Computed values

[DFT (r2SCAN)] θ-CuAl₂(001) (Al-terminated) with one F_ads per cell, periodic surface cell of 144 Å²: d(Al–F), mean over bonds between added atoms and substrate = 1.85 Å
[DFT (r2SCAN)] (111)-oriented CsCl-type NiAl surface ending in a layer of Al and carrying one F adatom per simulation cell, periodic surface cell of 128 Å²: d(Al–F), mean over bonds between added atoms and substrate = 1.66 Å
[DFT (r2SCAN)] CsCl-type RuAl(110) with one F adatom per surface cell, periodic surface cell of 101 Å²: d(Al–F), mean over bonds between added atoms and substrate = 1.77 Å, d(Ru–F), mean over bonds between added atoms and substrate = 2.41 Å